Calculated properties

When Rb2Li2PbO4 (space group #12) is calculated with DFT (LDA), the hole eff. mass (directional harmonic avg.) is 2.044 m0.